Formula, Case, Functional, Remark, ⁶⁷Zn quadrupolar coupling constant C_Q [MHz], η_Q
amorphous In-Ga-Zn oxide (In:Ga:Zn = 1:1:2), "Zn atom (bonded to 5 O; 3.60 Å from the defect) at interstitial H (charge +1; as a hydroxyl; nearest metals Zn at 2.3 Å, Zn at 2.5 Å, Ga at 2.5 Å, In at 2.9 Å and Ga at 3.0 Å)", r2SCAN meta-GGA, such values missed their lab check; a learned potential made the glass, -24.2, 0.70
a-InGaZnO₄ at a low density of 5.53 g/cm³, "Zn atom (bonded to 4 O at 1.90 to 2.06 Å), quenched sample no. 2, free of defects", r2SCAN meta-GGA, such values missed their lab check; a learned potential made the glass, -25.5, 0.89